crystal, space group, system, method, VRH shear modulus G [GPa], VRH Young's modulus [GPa], second-order elastic constant C11 [GPa], second-order elastic constant C12 [GPa], second-order elastic constant C44 [GPa], Voigt-Reuss-Hill Poisson ratio ν_VRH
Cu4N, Pm-3m, on the lattice of Co4N, MACE-MPA-0 (machine-learned potential), 82.42, 223.4, 440.7, 165.8, 57.76, 0.355